- Ti6GaSi (P-6m2, No. 187): MS2 reflectance at 589 nm 57.39 %, refractive index at 589 nm 3.527, extinction coefficient at 589 nm 3.551, refractive index at 193 nm 1.919, extinction coefficient at 193 nm 2.521
- BeHg3Se2Te2 (Pmm2): AM05 reflectance at 589 nm 35.95 %, refractive index at 589 nm 3.505, extinction coefficient at 589 nm 1.262, refractive index at 193 nm 1.644, extinction coefficient at 193 nm 2.100
- W2Mn3Co (R-3m, No. 166), in the Nb2Mn3Co lattice: r²SCAN reflectance at 589 nm 62.21 %, refractive index at 589 nm 3.202, extinction coefficient at 589 nm 4.029, refractive index at 193 nm 0.989, extinction coefficient at 193 nm 2.559
- AlAs2GaN4 (I-4, No. 82): r²SCAN reflectance at 589 nm 31.89 %, refractive index at 589 nm 2.598, extinction coefficient at 589 nm 1.520, refractive index at 193 nm 2.067, extinction coefficient at 193 nm 2.019
- RhSbTe (Pmn2_1, No. 31): GGA-PBEsol reflectance at 589 nm 52.75 %, refractive index at 589 nm 4.860, extinction coefficient at 589 nm 2.608, refractive index at 193 nm 1.493, extinction coefficient at 193 nm 2.107
- NiAs-type scandium monotelluride, (10-10) in-plane biaxial strain of -1.5%, no out-of-plane cell relaxation: r²SCAN reflectance at 589 nm 24.08 %, refractive index at 589 nm 1.773, extinction coefficient at 589 nm 1.285, refractive index at 193 nm 2.098, extinction coefficient at 193 nm 2.289
- 2H-tungsten telluride, -1.5% [11-20] uniaxial strain: HLE17 reflectance at 589 nm 44.07 %, refractive index at 589 nm 4.274, extinction coefficient at 589 nm 1.658, refractive index at 193 nm 1.477, extinction coefficient at 193 nm 1.732
- InAl3BAs5 (R3m): r2SCAN+rVV10 reflectance at 589 nm 32.18 %, refractive index at 589 nm 3.597, extinction coefficient at 589 nm 0.288, refractive index at 193 nm 1.418, extinction coefficient at 193 nm 2.739
- Hf6CoGa2 (P-62m, No. 189): OFR2 reflectance at 589 nm 49.18 %, refractive index at 589 nm 3.419, extinction coefficient at 589 nm 2.717, refractive index at 193 nm 1.668, extinction coefficient at 193 nm 2.209
- FeCo4In5 (P4/mmm): GGA-PBEsol reflectance at 589 nm 41.12 %, refractive index at 589 nm 2.200, extinction coefficient at 589 nm 2.169, refractive index at 193 nm 1.254, extinction coefficient at 193 nm 2.829
- Ga2GeSe5 (Cmcm, No. 63): r²SCAN (remark: doubtful: the k-mesh, or the interpolation on it, may be too coarse) reflectance at 589 nm 26.18 %, refractive index at 589 nm 2.927, extinction coefficient at 589 nm 0.663, refractive index at 193 nm 1.281, extinction coefficient at 193 nm 1.686
- Ta2ZrS2Se4 (P3m1): r2SCAN+D3(BJ) reflectance at 589 nm 24.12 %, refractive index at 589 nm 2.784, extinction coefficient at 589 nm 0.599, refractive index at 193 nm 2.145, extinction coefficient at 193 nm 2.046